Computed values

The (101) facet of YGeS in P4/nmm, tetragonal (10.3 Å thin film) was studied in HISS+SOC, where its WF equals 4.33 eV.